Computed values

formula, functional, remark, result
film of PtTe2(0001) [P-3m1] on AlF3(01-12) [R-3c], r2SCAN+rVV10, this method failed a lab check: work of separation, W_sep 0.24 J m⁻²
film of Nb3Au(110) [Pm-3n] on SrSn(010) [Cmcm], r2SCAN+rVV10, -, W_sep 1.85 J m⁻²; shortest distance across the interface 2.85 Å; work function of Nb3Au minus that of SrSn 2.07 eV
film of MoSi2(110) [I4/mmm] on TiGe2(010) [Fddd], r2SCAN+rVV10, -, W_sep 2.39 J m⁻²; shortest distance across the interface 2.41 Å; work function of MoSi2 minus that of TiGe2 -0.51 eV
film of AgCd2GaS4(110) [Pmn21] on Zr3N4(100) [Pnma], r2SCAN+rVV10, -, W_sep 1.04 J m⁻²; shortest distance across the interface 2.08 Å; potential step due to the interface dipole 0.95 eV
R3m CsGeI3(11-20) on Pnma MoO3(100), r2SCAN+rVV10, -, W_sep 0.11 J m⁻²; shortest distance across the interface 3.05 Å; potential step due to the interface dipole -0.91 eV
film of LaRh2(110) [Fd-3m] on AlN(11-20) [P63mc], r2SCAN+rVV10, this method failed a lab check: work of separation, W_sep 2.23 J m⁻²
I4/mmm ZrH2(101) on Pm-3m KMgF3(100), r2SCAN+rVV10, this method failed a lab check: work of separation, W_sep 0.62 J m⁻²
film of Ni3Sn4(100) [C2/m] on FeAl6(001) [Cmcm], r2SCAN+rVV10, -, W_sep 2.88 J m⁻²; shortest distance across the interface 2.32 Å; work function of Ni3Sn4 minus that of FeAl6 0.15 eV